With r2SCAN+D3(BJ), we obtain for ZrS3 (P21/m) (+2.25% uniaxial strain along [100], other dimensions held) a lowest optical phonon at the zone centre (negative if imaginary) of 81.68 cm⁻¹.